Formula, Space group, Case, Theory, Remark, Result
zinc-blende InAs, No. 216, N dopant on an As site (NAs), r²SCAN+rVV10, -, Bader charge of the N atom (defect charge 0) -1.42 e
Mg5In2, Ibam, "r2SCAN structure, axes c < a < b", LAK + Boltzmann transport with a constant mean free path, not checked against measurements, "transverse orbital magnetoresistance Δρ/ρ (averaged over three axes, with field times mean free path at 100 T nm) 5.1 %; transverse orbital magnetoresistance Δρ/ρ (averaged over three axes, with field times mean free path at 1000 T nm) 84 %; longitudinal orbital magnetoresistance Δρ/ρ (averaged over three axes, with field times mean free path at 100 T nm) 2.6 %; longitudinal orbital magnetoresistance Δρ/ρ (averaged over three axes, with field times mean free path at 1000 T nm) 30 %"